Computed values

According to PBEsol on r2SCAN+rVV10 geometries, a slab model of the monoclinic ZrO2 (-111) surface (P21/c, free-standing, 5 cation layers) (with 1 HCl taken up on each face per 44 Å² cell) (remark: not checked against measurements; sensitive to the arrangement of H) has an absolute difference in E_vac between the top and bottom surfaces of 0.00 eV.
According to r2SCAN on r2SCAN+rVV10 geometries, a slab model of the orthorhombic Pca21 Hf0.5Zr0.5O2 (110) surface (free-standing, 8 cation layers) (polar axis c, Hf and Zr in alternate planes, with 3 NH3 taken up on each face per 37 Å² cell) (remark: not checked against measurements; some molecules are loosely bound and turn easily; sensitive to the arrangement of H) has an absolute difference in E_vac between the top and bottom surfaces of 0.01 eV.
According to r2SCAN on r2SCAN+rVV10 geometries, the 10-cation-layer rutile (P42/mnm) TiO2(001) slab in vacuum (2×2 cell, with 8 H2O taken up on each face per 84 Å² cell) (remark: not checked against measurements; sensitive to the arrangement of H) has an absolute difference in E_vac between the top and bottom surfaces of 0.02 eV.
At the LDA on r2SCAN+rVV10 geometries level, a freestanding (001)-oriented film of θ-phase Al2O3 (C2/m, 6 cation layers thick) (indexed on a 11.8 × 2.9 × 5.6 Å cell, 2×1 cell, with 3 H2O taken up on each face per 34 Å² cell) (remark: not checked against measurements; some molecules are loosely bound and turn easily; sensitive to the arrangement of H) shows an absolute difference in E_vac between the top and bottom surfaces of 0.48 eV.
At the LDA on r2SCAN+rVV10 geometries level, a slab model of the monoclinic HfO2 (010) surface (P21/c, free-standing, 6 cation layers) (with 1 HCl taken up on each face per 26 Å² cell) (remark: not checked against measurements; sensitive to the arrangement of H) shows an absolute difference in E_vac between the top and bottom surfaces of 0.00 eV.
According to PBEsol on r2SCAN+rVV10 geometries, C2/m β-Ga2O3 as a free-standing (-201) film of 6 cation layers (indexed on a 12.2 × 3.0 × 5.8 Å cell, 2×1 cell, with 2 HF taken up on each face per 45 Å² cell) (remark: not checked against measurements; sensitive to the arrangement of H) has an absolute difference in E_vac between the top and bottom surfaces of 0.00 eV.